rhombohedral Sc-Ir-Ag compound Sc4Ir3Ag(11-20) (space group R-3m, #166) (11.4-Å-thick slab) was studied in DFT (r2SCAN), where its vacuum work function equals 3.9 eV. Within HISS, hexagonal Hf-Ir-Au-Al compound Hf3IrAu2Al3(10-10) (space group P-62m, #189) (5.8-Å-thick slab) is found to have a vacuum work function of 3.6 eV. tetragonal Sr-Au-Ag compound SrAu2Ag2(100) (space group I4/mmm, #139) (4.1-Å-thick slab) was studied in optB88-vdW, where its vacuum work function equals 4.0 eV. Within hybrid DFT (HSE06), hexagonal barium gold germanide BaAuGe(11-20) (space group P-6m2, #187) (11.1-Å-thick slab) is found to have a vacuum work function of 3.3 eV. Within rev-vdW-DF2, a two-dimensional (2D) nanosheet of rhombohedral InGaSSe2 (space group R3m, #160) (2-layer slab) (remark: doubtful) is found to have a vacuum work function of 4.4 eV. rhombohedral NiTeS2(11-20) (space group R-3m, #166) (3.4-Å-thick slab) was studied in r2SCAN-L, where its vacuum work function equals 5.4 eV. Within MS-PBEl, tetragonal yttrium palladium silicide YPd2Si2(100) (space group I4/mmm, #139) (8.2-Å-thick slab) is found to have a vacuum work function of 4.2 eV. Within DFT (r2SCAN), the (10-10) surface of Pd2AuTe6 (space group P-31m) (12.3 Å film) is found to have a vacuum work function of 4.9 eV. A S(Te) center (next to 1 Ge and 2 Sb) in a sheet of GeSbTe3 (x_S = 4.17%) was studied in MS0 (remark: doubtful), where its vacuum work function equals 5.0 eV. orthorhombic Ag-Cu compound Ag5Cu4(010) (space group Fmmm, #69) (8.1-Å-thick slab) was studied in hybrid DFT (HSE06), where its vacuum work function equals 4.2 eV. Within DFT (r2SCAN), the (100) surface of BaMgCu (space group P4/nmm) (10.8 Å film) is found to have a vacuum work function of 2.9 eV. Within vdW-DF2, the (100) surface of ScAgGa (space group Immm) (8.9 Å film) is found to have a vacuum work function of 4.2 eV.